First-principles data

PbGeMo2Te6 (R3), +1% biaxial strain in the (0001) plane
functional: rev-vdW-DF2
strain component in the direction normal to (0001): -1.456 %

Al8Co3Ir5 (Amm2)
functional: LDA
computed band gap: 0.0 eV

SbScSeTe2, nanosheet
functional: r2SCAN+D3(BJ)-ATM
computed smallest direct gap: 1.309 eV

MnNbO8Ta2 (Imm2)
functional: optB88-vdW
remark: not the ground state; doubtful: it includes the strain energy of another functional's geometry
formation energy per atom: -2.8 eV atom⁻¹

MoNb2O8Ti (Cm)
functional: PBEsol
remark: not the ground state
formation energy per atom: -2.5 eV atom⁻¹

ordered NiGe0.5Si0.5 (P21)
functional: PBEsol
remark: doubtful: it includes the strain energy of another functional's geometry
formation energy per atom: -0.3 eV atom⁻¹

FeCo3 (Pm-3m)
functional: EAM (force field)
remark: without LO-TO splitting
highest phonon wavenumber at q = 0 (without LO–TO splitting): 309 cm⁻¹

CRe2SiY (Cmcm), external pressure of 2 GPa
functional: PW91
average DOS within approximately ±0.2 eV of the Fermi level: 0.440 states/eV per atom

GaTe, sheet
functional: HSE06@PBE
EA: 3.5 eV

LaLuO6Sc2 (R3)
functional: r2SCAN+D3(BJ)-ATM
bulk modulus K: 156 GPa

GeHgLi2O4 (C2221)
functional: SevenNet-0+D3(BJ) (machine-learned potential)
wavenumber of the lowest-lying optical phonon at the Brillouin zone centre (negative if imaginary): 22.26 cm⁻¹

BiFe2O6Ti (R3), under biaxial strain of -3% in the (11-20) plane, other dimensions fixed
functional: PBEsol
magnetic moment: 0.0 Bohr magnetons per atom

GeHfSiZr (Pm), under biaxial strain of +2% in the (001) plane, other dimensions fixed
functional: PET-MAD-S 1.6 (machine-learned potential)
strain energy E_s: 12.63 meV atom⁻¹
average in-plane stress (tensile positive): 5.447 GPa

AlMoNb (P3m1)
functional: PBEsol
atomic volume: 16 Å3/atom

ordered Sn0.2Si0.8C (R3m), -1% biaxial strain parallel to (10-10)
functional: LDA
computed smallest direct gap: 1.986 eV

YScSi2O7 (C2)
functional: r2SCAN
computed band gap: 5.5 eV